## ordered In0.25Ga0.75P0.75Sb0.25 (P3m1)
PBEsol+D3(BJ) results
volume per atom: 23.0 A^3/atom

## Ti2Rh (I4/mmm), under biaxial strain of +0.5% in the (100) plane
DFT (LDA) results
D(E) averaged from about 0.2 eV below to about 0.2 eV above EF: 0.517 states/eV per atom
average electron speed at the Fermi level: 3.852 10⁵ m/s